Simulation summary

| Crystal | Space group | System | Functional | Remark | Result |
|---|---|---|---|---|---|
| amorphous In-Zn-O with In:Zn = 2:1 | - | O atom (neighbours Zn at 2.01 Å (which has 4 O), In at 2.11 Å (5 O), In at 2.11 Å (6 O); 2.48 Å from the defect) at an O vacancy holding one H (charge -1; as H on metal; the missing O was bonded to 3 In and 1 Zn; nearest metals Zn at 1.8 Å, In at 1.8 Å, In at 2.2 Å, Zn at 2.9 Å and In at 3.2 Å) | HSE06 on r²SCAN geometries | such values missed their lab check; a learned potential made the glass; it may ionize in a larger cell; metals trap two of the electrons, and in HSE06 such forms are almost never as stable as charge +1; the sign means little, as η is near 1 | ¹⁷O C_Q -4.07 MHz; electric-field-gradient (EFG) asymmetry η 0.97 |
| molybdenum disilicide | - | [001] step on the (110) surface, C11b structure, unreconstructed, one layer high, from the vicinal (310) surface with terraces 4.5 Å wide | r²SCAN+rVV10 on rescaled PBEsol geometries | this method missed its lab check | step energy per repeat unit along the edge 1452 meV; E_step per unit length 185.8 meV/Å |
| zirconium disilicide | No. 63 | interstitial zirconium | r²SCAN + transition-state theory with r²SCAN vibrations | this method missed its lab check on diffusion in compounds; a lower path may exist | base-10 logarithm of the a-axis defect diffusivity in cm²/s at 300 °C -7.6 |
| AsEt3 adsorbed on bare Cu(111) | - | coverage 0.67 per nm², intact | vdW-DF2 | the same calculation in r2SCAN+rVV10 missed its lab check | electronic adsorption energy ΔE_ads, exothermic negative -0.95 eV |
| Ru interstitial in a-Si₃N₄ | - | mean over cells' lowest sites | r²SCAN+rVV10 on r²SCAN geometries | not checked against measurements; a learned potential made the glass; the guest binds to a flaw of the glass in some cells; charge or spin leaves the guest in some cells; inside a band | charge-state transition level (3+/4+) referenced to the VBM -0.89 eV |
| bare amorphous InGaZnO4 | - | surface Ga atom (bonded to 4 O, and to N of the adsorbate; 2.0 Å below the adsorbate-free surface's top heavy atom) beside intact adsorbed In(NMe2)3, coverage 0.86 per nm² | PBEsol ΔSCF on r²SCAN+rVV10 geometries | its lab check passed, but had no case like this; one small patch, and a learned potential made the glass; its calibration, in a metal, may not carry over | Ga 2p3/2 binding energy (referenced to the vacuum level of the adsorbate-free surface, calibrated to one measured line) 1122.92 eV |
| structurally rearranged, initially clean (001) face of monoclinic HfO₂ that has adsorbed 5.7 HBr molecules per square nanometer | - | 1.05 nm² cell | r²SCAN+rVV10 | a rebuilt layer, which a real surface needn't reach | shift of the vacuum level from the unmodified surface, relative to the potential deep in the slab 0.06 eV |
| W + Bi system (two neutral atoms in free space) | - | lowest electronic state found | scalar-relativistic r²SCAN | - | HOMO level at 1 Å separation -5.00 eV; HOMO level at 1.1 Å separation -5.09 eV; HOMO level at 1.2 Å separation -5.10 eV; HOMO level at 1.3 Å separation -4.82 eV; HOMO level at 1.4 Å separation -4.73 eV; HOMO level at 1.5 Å separation -4.10 eV |
| reaction MoO2F2(g) + 3/2 N2H4(g) → Mo(s) + 3/2 N2(g) + 2 H2O(g) + 2 HF(g) | - | - | ωB97M-V with measured sublimation enthalpies | this method missed its lab check | ΔH(298 K) of reaction -2.32 eV |
| hydrogen-passivated Ge(100)-2×1 surface with one hydrogen atom on each dimer atom | - | etch step (*Ge)2(*GeH)GeH + H2(g) → (*Ge)(*GeH)GeH2 + *GeH (H2 breaking the Ge-Ge back bond), 1.28 nm² cell | HSE06-D3(BJ)//r²SCAN+rVV10 | not checked against measurements | adsorption energy of the pre-reaction complex (negative if exothermic) -0.09 eV; relative energy of the product (separated reactants = 0) 0.75 eV |
| Cl/Pt(111) with 15.0 Cl atoms nm⁻² adsorbed on the originally clean surface | - | reaction Cl(g) → Cl(surface), 0.80 nm² cell | rev-vdW-DF2//r²SCAN+rVV10 | r2SCAN+rVV10 missed its lab check; a rebuilt layer, which a real surface needn't reach; r2SCAN+rVV10's magnetism here may be an artefact | mean ΔE_rxn from zero up to this coverage -2.41 eV |
| In-Ga-Zn oxide (amorphous, 4:2:3 metal atomic ratio) | - | Ga atom (bonded to 4 O at 1.83 to 1.91 Å), defect-free, quenched sample 5 | r²SCAN with semicore states | such values missed their lab check; a learned potential made the glass | ⁷¹Ga QCC (C_Q) -14.8 MHz |
| tetragonal P42/nmc ZrO₂ with Al and Ta substituting 12.5% and 12.5% of the cations, respectively | - | stress-free, one quasi-random Zr24Al4Ta4O64 cell | HSE06 on r²SCAN+rVV10 geometries | not checked against measurements; the tetragonal cell is distorted, and is tetragonal only on average | HOMO offset relative to the polar orthorhombic Pca2_1 phase, with levels aligned at the anions -0.16 eV; CBM relative to the polar Pca21 phase's CBM, anion-aligned 0.00 eV |
| ordered In₀.₁₂₅Al₀.₈₇₅N | No. 8 | interstitial silver atom, an ordered alloy | DD-RSH-CAM | a lower state may be missing; this method missed its lab check on levels | free-to-bound emission linewidth at 300 K (electron capture in charge state +2) 0.52 eV |
| the gas-phase dissociative ionization e⁻ + CoBr(CO)2 → CoBr(CO)⁺ + CO + 2 e⁻ | - | - | CCSD(T)//ωB97X-D3(BJ) | not checked against measurements; a large triples correction | thermodynamic threshold (T = 0 K) 9.78 eV |
| Q³ α-cristobalite SiO₂(101) surface (4.9 SiOH nm⁻²) | - | band of the O-H stretch of OH bonded to Si (one mode per cell) at the reacting site after the step O-SiH2I* + H2O → O-SiH2(OH)* + HI (earlier: SiH2I2 binds at O-H and loses I as HI), 1.6 nm² cell | rev-vdW-DF2 | not checked against measurements; the product may have lower forms | surface-normal component of the infrared intensity per cell 5.9 km/mol |
| amorphous In-Zn-O with In:Zn = 1:1 | - | O atom (bonded to 1 In and 2 Zn; 3.58 Å from the defect) at an O vacancy holding one H (charge -1; as H on metal; the missing O was bonded to 1 In and 3 Zn; nearest metals Zn at 1.8 Å, Zn at 2.1 Å, In at 2.2 Å, Zn at 2.4 Å and Zn at 3.3 Å) | DFT-r2SCAN | not checked against measurements; a learned potential made the glass; it may ionize in a larger cell; metals trap two of the electrons, and in HSE06 such forms are almost never as stable as charge +1; without the cell's charged background, about 0.2 eV higher per unit of positive charge; with the core hole its sign may differ | initial-state chemical shift of the O 1s binding energy from its mean in the defect-free film -0.47 eV; initial-state O 1s core-level shift (CLS) from the same atom's binding energy in the pristine structure 0.05 eV |
| S at the (10-12)[1-210] symmetric tilt grain boundary in hcp Ru | - | one solute atom per 0.69 nm² | RPBE | only its sign in r2SCAN was checked against measurements | Rice-Wang ΔW_sep per solute, most favorable free-surface site on either side of the fracture (< 0 embrittling) -3.16 eV |
| AsH3 adsorbed on AlN(0001), with NH2 on three in four of the top Al atoms and NH3 on the rest | - | coverage 1.00 per nm², intact | r²SCAN+rVV10 in VASP | not checked against measurements; the slab has an unscreened polarization field | electronic adsorption energy ΔE_ads, exothermic negative -0.24 eV |
| amorphous WO3 with 4.1 OH per nm² (a model of tungsten's native oxide) versus amorphous Si3N4 with 4.3 NH2 and 4.3 NH per nm² | - | initial uptake of tris(acetylacetonato)ruthenium with no inhibitor, precursor at 10 Pa | transition-state theory on HSE06-D3(BJ)//r²SCAN+rVV10 (no better than guessing on published processes) | r2SCAN+rVV10 missed its lab check on sticking probabilities; first steps on ideal surfaces, not a film's selectivity; one patch of a glass that a learned potential made; the slab has a lower form; this approach missed its lab check on selectivity; uptake on oxidised W may be too high | log10 of the uptake rate on oxidised W over that on Si₃N₄ at 150 °C 12.9; log10 of the uptake rate on oxidised W over that on Si₃N₄ at 250 °C 11.7; log10 of the uptake rate on oxidised W over that on Si₃N₄ at 350 °C 10.1 |
| amorphous In-Zn-O with In:Zn = 1:3 | - | O atom (neighbours Zn at 1.99 Å (which has 5 O), Zn at 2.04 Å (4 O), Zn at 2.08 Å (4 O), In at 2.19 Å (6 O)), defect-free, quenched sample 4, 1 eV broadening, energy scale calibrated to ZnO's measured peak | LAK with a full core hole on r²SCAN geometries | such values missed their lab check; a learned potential made the glass | O K-edge absorption threshold (taken at a cross-section of 0.25 Mb) 531.54 eV; E_centroid (O K-edge XAS, 528–548 eV) 538.55 eV; photon energy of the 1st of 3 absorption maxima at the oxygen K edge 533.3 eV; O K-edge absorption peak energy (2nd of 3 peaks) 536.9 eV; energy of the 3rd of 3 absorption maxima at the oxygen K edge 545.1 eV |
| Ni₂Al₃ | No. 164 | fluorine displaced off-center from the nickel lattice site | DFT-PBEsol | not checked against measurements | formation energy relative to the most stable F site in the extreme Ni-rich limit, where a native defect has zero formation energy 0.00 eV; formation energy relative to the most stable F site in the extreme Al-rich limit, where a native defect has zero formation energy 0.00 eV; ΔE_f relative to the most stable F site (midpoint chemical potentials) 0.00 eV |
| gas-phase dissociative ionization e⁻ + Ta(NtBu)Cl3 → TaCl3 + NtBu⁺ (rearranged) + 2 e⁻ | - | - | r²SCAN-D4//ωB97X-D3(BJ) | not checked against measurements; a ground state's spin is unsure | thermodynamic threshold (T = 0 K) 12.04 eV |
| thermal ALD of RhSi on Si-terminated MnP-type RhSi(011) (axes b < a < c) from Rh(acac)3, then SiCl4, then H2 | - | doses: 10 Pa for 2 s then 100 Pa for 10 s then 100 Pa for 10 s, with 5 s purges, acac: acetylacetonate | a mean-field microkinetic model on optB88-vdW//rev-vdW-DF2 (worse than guessing on published processes) | this model missed its lab check; growth from the precursor alone may be false; the model has no sink for the precursor's carbon, so any that stays limits growth; self-limited growth, off the film's composition, with solid SiO2 favoured | net Rh growth per cycle at 300 °C 1.0 atoms/nm²; net Si growth per cycle at 300 °C 0.11 atoms/nm² |
| amorphous Ga-Zn-O with Ga:Zn = 1:1 | - | H atom (neighbours Zn at 1.67 Å (which has 3 O), Zn at 1.90 Å (4 O); nearest O at 2.24 and 2.54 Å) at interstitial H (charge 0; as H on metal; nearest metals Zn at 1.7 Å, Zn at 1.9 Å, Ga at 3.1 Å, Zn at 3.4 Å and Ga at 3.6 Å) | LAK on r²SCAN geometries | a learned potential made the glass; the structure isn't a minimum in HSE06; this form is never the stable one in HSE06 | ¹H isotropic hyperfine coupling constant 685 MHz; principal hyperfine parameter A_ii of ¹H (smallest in magnitude) 682 MHz; ¹H hyperfine coupling tensor principal component (intermediate in magnitude) 683 MHz; ¹H HFCC (largest-magnitude principal component) 689 MHz |
| sapphire (alumina) | - | gallium dopant on an aluminum site, charge -2, Ga relaxed off the site, no free-carrier scattering, 1e20 defects/cm³, 300 K, relaxation-time approximation | HSE06 (partly with r²SCAN force constants) + T-matrix and Boltzmann transport | the same calculation in r2SCAN missed its lab check on dopants that give free carriers; the defect's scattering is probably a little low; may not be converged in the phonon mesh | phonon frequency at 50% thermal conductivity accumulation 4.1 THz; cutoff phonon mean free path for 50% accumulation of κ_lat 40 nm |
| first transition state in the aqueous cleavage of the Si-N bond of SiH2(NH2)-NHSiH3 (a cluster model of hydrogen-rich nitride or polysilazane) by water (helped by H3PO4) | - | 3 further explicit waters, etchant at 1 mol/L, associative path; at this point: Si-O forms | ωB97M-V/SMD//B3LYP-D4 | - | Si-N Wiberg bond order (bond to the leaving group) 0.87; IAO charge on the central Si atom 1.24 e; intrinsic atomic orbital (IAO) charge of the departing nitrogen -1.16 e; WBI of the forming Si–O bond 0.21 |
| gas-phase ion-pair formation e⁻ + SbH2(OiPr) → SbH2⁻ + OiPr⁺ (rearranged) + e⁻ | - | - | PBE0-D3(BJ)//ωB97X-D3(BJ) | not checked against measurements | thermodynamic threshold (T = 0 K) 6.97 eV |
| gas-phase insertion WH2Cp2 + SiH2 → WH(SiH3)Cp2 | - | - | ωB97X-D3(BJ) | - | bond length r(W–H) (reactant 1, reacting bond) 1.70 angstrom; Mayer bond index for the W-H bond that reacts in the first reactant 0.90; Hirshfeld charge of W in the first reactant 0.17 e |
| rutile titanium dioxide | - | germanium dopant on a titanium site | DD-RSH-CAM | a charge may not be stable | free-to-bound emission linewidth at 300 K (electron capture in charge state +1) 0.79 eV |
| cubic Laves phase ScNi₂ | - | r2SCAN structure | LAK + Boltzmann transport with a constant mean free path | the same calculation in r2SCAN missed its lab check | apparent carrier concentration from the magnitude of the mean Hall coefficient at 295 K 7.58 ×10²² cm⁻³; Hall mobility at 295 K divided by the mean free path in nm 0.642 cm²/Vs |
| gas-phase reaction PH2(NHtBu) → PH2(NH2) + Me2C=CH2 | - | - | r²SCAN-D4//PBE0-D3(BJ) | not checked against measurements | reaction enthalpy at 298 K 70.9 kJ/mol |